Simulation summary

Crystal  Symmetry  Functional  Formation enthalpy [eV per atom]
Mg2PdIn5  Cmcm  DFT (r2SCAN)  -0.23